Relaxed structures from a DFT study of InAlP2 (P-4m2) with Ge on 12.5% of the In sites (1.4×10²¹ cm⁻³); ordered alloy, periodic array of neutral dopants, at the undoped r2SCAN lattice

They can include metastable forms, forms that only their symmetry keeps from distorting, and reference structures, such as a clean host or a free molecule. Many lattices were held, and may come from another functional.

A doped cell (Al8GeIn7P16, net moment 0.9 μB), relaxed in r2SCAN on the undoped crystal's lattice:
{"group": "I-42m", "cell": {"a": 11.36, "c": 11.388}, "sites": [["Al", "16j", 0.001, 0.249, 0.7507], ["Ge", "2a", 0, 0, 0], ["In", "2b", 0, 0, 0.5], ["In", "4c", 0, 0.5, 0], ["In", "8i", 0.2482, 0.2482, 0.9992], ["P", "8i", 0.1206, 0.1206, 0.1332], ["P", "8i", 0.1261, 0.1261, 0.6354], ["P", "16j", 0.1246, 0.3743, 0.3628]]}
